With r2SCAN, we obtain for V₅Si₄ (P4₁2₁2) a magnetization of 0.19 T and a spin polarization P at the Fermi energy of 28 %.
With r2SCAN+rVV10, we obtain for SnVS₃ (Pnma) a magnetization of 0.14 T and a spin polarization P at the Fermi energy of 66 %.
Calculations on HfCoNiAl (F4̄3m) with r2SCAN yield a magnetization of 0.42 T and a spin polarization P at the Fermi energy of 73 %.
Calculations on Fe₆B₂P (Immm) with r2SCAN yield a magnetization of 1.77 T and a spin polarization P at the Fermi energy of -33 %.
With r2SCAN, we obtain for YbMoO₄Cl (P1̄) a magnetization of 0.098 T.
With r2SCAN+U, we obtain for Na₂Mn(CO₃)(PO₄) (P2₁/m) a magnetization of 0.31 T.
With r2SCAN, we obtain for Cu₃NiTi₈S₁₆ (R3m) a magnetization of 0.051 T and a spin polarization P at the Fermi energy of 57 %.
With r2SCAN, we obtain for Ba₂CuF₆ (Cmce) a magnetization of 0.085 T.
Calculations on LiRuO₂ (Pnnm) with r2SCAN yield a magnetization of 0.057 T and a spin polarization P at the Fermi energy of -5 %.
With r2SCAN+rVV10, we obtain for Ba₆IrBi₂ (P2₁/c) a magnetization of 0.028 T and a spin polarization P at the Fermi energy of 82 %.
With r2SCAN, we obtain for MnNi₁₂Sb₃ (P4/mmm) a magnetization of 0.39 T and a spin polarization P at the Fermi energy of 12 %.
With r2SCAN+U, we obtain for CdMnO₃ (R3̄) a magnetization of 0.62 T.
With r2SCAN, we obtain for Ag₃AmSe₃ (R3̄) a magnetization of 0.41 T and a spin polarization P at the Fermi energy of 100 %.
With r2SCAN, we obtain for Rh2HfAl (Fm-3m) a magnetization of 0.055 T and a spin polarization P at the Fermi energy of 12 %.
With r2SCAN, we obtain for Bi2CrS4 (C2/m) a magnetization of 0.28 T and a spin polarization P at the Fermi energy of 100 %.
Calculations on Ni₆OF₁₁ (Amm2) with r2SCAN+U yield a magnetization of 0.29 T.
With r2SCAN, we obtain for Eu₂Cu(SO₄)₂(OH)₄ (P2₁/c) a magnetization of 0.65 T and a spin polarization P at the Fermi energy of 100 %.
With r2SCAN+U, we obtain for Na₂Ce₂Cl₇ (Imm2) a magnetization of 0.13 T.
With r2SCAN+U, we obtain for RbNaUBr₆ (P3̄1c) a magnetization of 0.065 T.
Calculations on RhPd4Pt3 (Pmm2) with r2SCAN yield a magnetization of 0.38 T and a spin polarization P at the Fermi energy of -32 %.
Calculations on HfTiMnIn (P4mm) with r2SCAN yield a magnetization of 0.14 T and a spin polarization P at the Fermi energy of -23 %.
With r2SCAN, we obtain for V₁₄MoRh (P4/mmm) a magnetization of 0.086 T and a spin polarization P at the Fermi energy of -18 %.
With r2SCAN, we obtain for Rb4KZn3F12 (Im-3m) a magnetization of 0.038 T and a spin polarization P at the Fermi energy of -100 %.
With r2SCAN+rVV10, we obtain for CsCu₂PuCl₈ (P3̄m1) a magnetization of 0.092 T and a spin polarization P at the Fermi energy of 100 %.